Computed values

r2SCAN+rVV10 run on clean Ru(0001) surface, band of the symmetric C-H stretch of CH3 bonded to N (mixed with the symmetric C-H stretch of CH2 bonded to N and Ru; one mode per cell) at the reacting site after the step NMe2* → MeN=CH2* + H* (earlier: NMe2 is adsorbed alone), computational cell 1.0 nm² in area (remark: not checked against measurements; the product may have lower forms) finished: integrated IR absorption intensity per cell, polarised along the surface normal = 0.1 km/mol
TASK on r2SCAN geometries run on Y-doped InP (F-43m, 6.1×10²⁰ cm⁻³, 3.12% of In sites substituted), without spin-orbit coupling, r2SCAN+rVV10 cell size and shape kept as before doping, periodically spaced neutral dopants (remark: not checked against measurements) finished: host-core-aligned shift of the valence band maximum (VBM) with doping = -0.061 eV, spectral weight retained by the valence band edge = 97 %, Y contribution to the valence band maximum = 1.8 %, conduction-band shift ΔE_c relative to the undoped crystal, aligned at the host cores = 0.046 eV, spectral weight P_Km(k) of the conduction band edge state = 93 %, yttrium character of the conduction band edge = 0.1 %
r2SCAN with a full core hole run on amorphous In-Ga oxide (In:Ga = 1:2), O atom (neighbours Ga at 1.81 Å (which has 4 O), Ga at 1.88 Å (5 O), In at 2.14 Å (6 O)), defect-free, quenched sample 6, 1 eV broadening, energy scale calibrated to ZnO's measured peak (remark: such values missed their lab check; a learned potential made the glass) finished: rising-edge energy at 0.25 Mb in the O K-edge absorption spectrum = 532.46 eV, absorption-weighted mean photon energy ⟨E⟩ at the O K edge from 528 to 548 eV = 539.08 eV, E_peak (O K-edge XAS, peak 1 of 3) = 534.2 eV, energy position of oxygen K-edge XANES peak 2 of 3 = 536.4 eV, O K-edge absorption peak energy (3rd of 3 peaks) = 539.5 eV
HSE06 run on alpha-quartz silicon dioxide (P3221, #154), germanium–carbon complex (Ge_Si–C_O), lowest formation energy configuration for each q (remark: not checked against measurements) finished: hydrostatic strain-induced shift in formation energy for charge state q = -2 at ΔV/V = -1.5%, with E_F at the valence band maximum = 28 meV, hydrostatic strain-induced shift in formation energy for charge state q = -2 at ΔV/V = +1.5%, with E_F at the valence band maximum = -27 meV, strain-induced shift in formation energy under -2% in-plane biaxial strain on (001), q = -2, E_F = E_VBM = 82 meV, strain-induced shift in formation energy under +2% in-plane biaxial strain on (001), q = -2, E_F = E_VBM = -99 meV, formation energy at -1% strain under [100] uniaxial stress relative to the unstrained crystal, charge state -2, energetically most favourable orientation, Fermi level at the valence band maximum = -16 meV, formation energy at +1% strain under [100] uniaxial stress relative to the unstrained crystal, charge state -2, energetically most favourable orientation, Fermi level at the valence band maximum = -61 meV
HSE06 ΔSCF on r2SCAN+rVV10 geometries run on AlN(10-10), with one F on each top Al and one H on each top N, O atom (bonded to Mo; one of 2 alike) of intact adsorbed MoO2Cl2, adsorbed at an areal density of 1.08/nm² (remark: not checked against measurements) finished: O 1s BE shift (reference: O attached to Mo in MoO2Cl2 vapor) = -1.29 eV
harmonic transition-state theory on RPBE//rev-vdW-DF2 run on reaction Si2Cl6* → 2 SiCl3* on Ni/Si-terminated NiSi(111) precovered with 1.9 dmap per nm², 1.54 nm² cell, dmap: 1-dimethylamino-2-propoxide (remark: the layer has a lower arrangement that the search missed; only an estimate, as no saddle converged; may be too fast, as any rise to the separated fragments isn't counted) finished: log10 of the probability of reaction per impinging gas molecule at 300 °C, provided the layer does not block it = -28.1
LAK on r2SCAN geometries run on amorphous indium zinc oxide with an atomic In:Zn ratio of 1:2, Zn atom (bonded to 5 O; 3.14 Å from the defect) at an O vacancy (charge 0; the missing O was bonded to 2 In and 2 Zn; nearest metals Zn at 1.5 Å, Zn at 1.6 Å, In at 2.3 Å, In at 2.6 Å and Zn at 2.9 Å) (remark: such values missed their lab check; a learned potential made the glass) finished: ⁶⁷Zn C_Q = 14.3 MHz
PBEsol on rescaled r2SCAN geometries run on nickel monoaluminide (NiAl) (Pm-3m, #221), I trapped at a vacancy of Al, I coordinated by 8 Ni and 6 Al, vacancy formation energy included, I from HI releasing H2, removed Al referenced to elemental Al (remark: not checked against measurements) finished: dissolution energy neglecting zero-point vibrations = 4.39 eV, impurity solution energy after r2SCAN zero-point correction = 4.40 eV
rev-vdW-DF2 run on bare Rh(111), band of the skeletal bend at N bonded to two C and two Rh (mixed with the symmetric Rh-N stretch of N bonded to two C and two Rh; rock of CH3 bonded to N; the higher in wavenumber of 2 such; one mode per cell) at the reacting site before the step NMe2* + H* → HNMe2 (earlier: HNMe2 dissociates at a bond to H), 1.0 nm² cell (remark: not checked against measurements) finished: integrated IR absorption intensity per cell, polarised along the surface normal = 0.0 km/mol
LAK on r2SCAN geometries run on amorphous gallium zinc oxide with an atomic Ga:Zn ratio of 1:5, Zn atom (bonded to 4 O; 3.63 Å from the defect) at an O vacancy holding one H (charge +1; as H on metal; the missing O was bonded to 5 Zn; nearest metals Zn at 1.9 Å, Zn at 2.3 Å, Zn at 2.3 Å, Zn at 2.4 Å and Zn at 2.7 Å) (remark: such values missed their lab check; a learned potential made the glass) finished: ⁶⁷Zn C_Q = -11.3 MHz
HSE06 on r2SCAN geometries run on aluminum arsenide (AlAs) (F-43m, #216), Be on Al's site at the Al core of the perfect 60° dislocation, Burgers vector 1/2⟨110⟩, line along ⟨110⟩, glide plane (111), core structure: glide set, with a 5/7 ring and a single period, one defect per 16.1 Å of line (remark: not checked against measurements; includes the potential of a charged line, which depends on the cell) finished: charge transition level ε(+1/-1) at the dislocation core, relative to the bulk VBM = 0.82 eV
r²SCAN run on Ru2Al3 (I4/mmm, #139), Ar trapped at a vacancy of Al, lowest-energy Al site, Ar coordinated by 5 Ru and 9 Al finished: q_Bader(Ar) = -0.29 e, QTAIM atomic basin volume of Ar = 14.1 Å³
r2SCAN+rVV10//rev-vdW-DF2 run on reaction Si3H8* + F* -> SiH3SiH2SiH2* + HF* on silicon-terminated Mo3Si(110) precovered with 14.8 F/nm², slab area 1.35 × 10⁻¹⁴ cm² per cell (remark: the same calculation in rev-vdW-DF2 missed its lab check on clean surfaces' barriers; the layer has a lower arrangement that the search missed; the barrier may be too high, as the path starts above the reactants' lowest state; the surface itself rearranges; the layer rearranges into a higher form than its reference, and a lower one may exist; may include a further rebuilding of the surface; it binds differently on the clean surface) finished: transition-state energy relative to that on the clean surface, both referenced to the gas phase = 2.66 eV
HSE06 on r2SCAN+rVV10 geometries run on Ce-doped antipolar orthorhombic Pbca HfO2 with 6.25% of the cation sites occupied by Ce, on a (001) polar-phase template at +3% epitaxial strain, in its own energetically favored orientation, one Hf30Ce2O64 quasirandom configuration (remark: not checked against measurements) finished: offset of the highest occupied level from that of the polar Pca2_1 film, aligned at the anions = -0.05 eV, E_CBM − E_CBM(polar Pca21 film), aligned at the anions = 0.08 eV
rev-vdW-DF2//r2SCAN+rVV10 run on β-ZrF4(100) with one added ZrF4 unit, ligand transfer F* + B(CH3)3 → CH3* + BF(CH3)2, which hands CH3 to the added Zr atom (originally bonded to 6 F), 1.54 nm² cell (remark: not checked against measurements) finished: adsorption energy of the unreacted molecule (negative = exothermic) = -0.20 eV, ΔE (separated reactants → separated products) = 0.88 eV, reaction energy from the separated reactants to the adsorbed products, before desorption = 0.34 eV, E_des of the gaseous product = 0.54 eV
r2SCAN+rVV10 run on bare Cu(111), Cl atom (bonded to Al, and to Cu of the surface; Cl-Al 2.17 Å, Cl-surface Cu 2.56 Å; one of 2 alike) of intact adsorbed Al2Cl6, coverage 1.14 per nm² (remark: partly dissociated, with a bond stretched by over 18%; at best metastable, as a reacted form is lower) finished: vertical distance above the highest heavy atom of the adsorbate-free surface = 2.5 Å
rev-vdW-DF2 on r2SCAN+rVV10 geometries run on one Cl atom on a free-standing trigonal prismatic (1H) WSe2 monolayer with one top-plane Se atom removed, as landed from underneath finished: net spin moment = 1 μ_B
DD-r2SCAN run on cubic yttrium(III) oxide, scandium replacing yttrium, lowest formation energy configuration for each q (remark: not checked against measurements) finished: (+1/0) thermodynamic transition level above the valence band edge = 0.97 eV, pressure coefficient of the energy separation from the VBM up to the (+1/0) level = -13 meV/GPa, linear pressure coefficient of E_CBM − ε(+1/0) = 42 meV/GPa
HSE06 run on monoclinic ZrO2 (P21/c), N on O's site, on the O site with 3 Zr neighbours at a mean 2.09 Å, net spin 1 μB at charge 0 and 0 μB at charge -1, in a metastable form at charge -1 (remark: one charge is never the lowest (negative U); such energies were too low in their lab check) finished: vertical emission energy for recombination of a conduction band electron with the defect in charge state 0 = 2.08 eV, vertical excitation energy from the defect level to the CBM, initial charge state -1 = 4.39 eV
r2SCAN+rVV10 run on wurtzite ZnS alloyed with Cd at 50% of the cation sites, zero external stress, random alloy modelled by one Zn24Cd24S48 SQS finished: average Bader charge of Zn = 0.98 e, average Bader charge of Cd = 0.93 e, average Bader charge of S = -0.96 e
rev-vdW-DF2 run on a bilayer of H-WSeTe (Se-W-Te from the bottom) midway between AbA BcB and AbA CaC stacking, sites lettered from the bottom, anions in capitals (remark: not checked against measurements; sensitive to the choice of valence shells) finished: energy relative to AbA BcB stacking = 22.77 meV per unit cell, vertical distance between the nearest atomic planes of adjacent layers = 3.440 Å
optB86b-vdW on r2SCAN geometries run on molybdenum disilicide (MoSi2) (I4/mmm, #139), dissolved Ga, chemical potentials bounded by the elemental phases or spontaneous vacancy formation, competing compounds not considered (remark: not checked against measurements; may not be converged with the cell's size; this route is in doubt) finished: activation energy for interstitial diffusion at equilibrium under Mo-rich conditions, referenced to the most stable site = 5.91 eV, activation energy for interstitial diffusion at equilibrium under Si-rich conditions, referenced to the most stable site = 5.22 eV
optB86b-vdW on r2SCAN geometries run on ScAl (Pm-3m, #221), vacancy-mediated lanthanum diffusion, substituting for Sc, as a complex with a vacant Sc site (remark: not checked against measurements; may not be converged with the cell's size) finished: solute–vacancy binding enthalpy at 0 K (positive when the pair is bound) = 0.23 eV
rev-vdW-DF2//r2SCAN+rVV10 run on 5-coordinated surface site of ScF3 (100), ligand transfer F* + Si(CH3)3(NMe2) → NMe2* + SiF(CH3)3, which hands NMe2 to a top Sc atom (originally bonded to 5 F), periodic surface cell, 1.62 nm² in area (remark: not checked against measurements; the product has a lower form) finished: ΔE (separated reactants → separated products) = 0.77 eV, E_des of the gaseous product = 1.05 eV
rev-vdW-DF2 with spin-orbit coupling run on bilayer of H-MoSeTe (Se-Mo-Te from the bottom) on H-MoSeTe (Te-Mo-Se from the bottom) in AbA BcB stacking, stacking listed bottom to top, anions in uppercase (remark: not checked against measurements) finished: VB splitting at K (top two bands) = 78 meV, interlayer electrostatic potential difference (top minus bottom, averaged over each layer's atoms) = -73.6 mV
HSE06 on r2SCAN geometries run on amorphous In-Ga-Zn oxide (In:Ga:Zn = 1:4:1), O atom (bonded to 3 Ga at 1.86 to 1.90 Å), defect-free, quenched sample 8 (remark: such values missed their lab check; a learned potential made the glass) finished: NQCC C_Q for ¹⁷O = 4.96 MHz
r2SCAN+rVV10//rev-vdW-DF2 run on SiHCl3 adsorbed on Si-terminated C54-TiSi2(111) precovered with 4.4 CH3CH(CH3)O per nm², 1.36 nm² cell (remark: the same calculation in rev-vdW-DF2 missed its lab check on clean surfaces; the surface itself rearranges; the layer rearranges into a lower form than its reference; a pose with a barely broken bond is lower; an adsorbed state may be short-lived; the search may have missed a lower arrangement of the layer) finished: coverage-induced change in adsorption energy from the clean surface (positive if weaker) = 0.08 eV
r²SCAN run on palladium silicide (Pd2Si) (P-62m, #189), vacancy-mediated cadmium diffusion, substitutional on the Pd site, paired with a Pd vacancy, chemical potentials limited by the elemental phases or spontaneous vacancy formation, competing compounds neglected (remark: this method missed its lab check; diffusion in real samples may be far faster) finished: E_a for diffusion, equilibrium c_v, Pd-rich = 2.72 eV, E_a for diffusion, equilibrium c_v, Si-rich = 1.68 eV
harmonic transition-state theory on RPBE//rev-vdW-DF2 run on Mo(NH)(PF3)* → MoN(PF3)* + H* on the Mo/N-terminated β-Mo2N(001) surface finished: decadic logarithm of the forward rate coefficient in s⁻¹ at 200 °C = -0.3, decadic logarithm of the forward rate coefficient in s⁻¹ at 300 °C = 2.1, decadic logarithm of the forward rate coefficient in s⁻¹ at 400 °C = 3.8
rev-vdW-DF2 run on one gallium atom incorporated substitutionally on the tantalum sublattice 3.7 Å beneath the epsilon-TaN(10-11) surface terminated by nitrogen finished: z(Ga) − z(top atoms of clean surface) = -3.67 Å, Ga displacement from the ideal lattice site = 0.05 Å, r(Ga–nearest N) = 2.14 Å, partial charge on Ga from Bader analysis = 1.48 e, maximal displacement magnitude among host atoms = 0.04 Å
PBEsol run on Au segregant at the coincidence interface between Cu(111) and β-Si3N4(0001), one impurity atom per 0.50 nm², near-coincidence match of 9:1 surface cells, in-plane rotation 0°, misfit accommodated by straining Si3N4 -0.3% and -0.3% (remark: the same calculation in r2SCAN missed its lab check; an idealized interface, with no sites tried inside the Si3N4; the fracture surfaces are metastable; the conductor would break within itself first; includes a transfer of charge that parted faces wouldn't have) finished: Rice-Wang ΔW_sep per solute, solute retained on the cleaved Si3N4 surface (< 0 embrittling) = 0.84 eV
PBEsol on HSE06 geometries run on hafnium dioxide (HfO2) (Pca21, #29), hydrogen–strontium complex (H_i–Sr_Hf), charge 0, spin 1/2, about C1 symmetry, nucleus: Hf with 7 O at 2.01 to 2.26 Å, 2.08 Å from the atom with the most spin (remark: this charge is never the stable one; the electron may be partly the host's own) finished: atomic spin population (Voronoi partitioning) = -0.009 electrons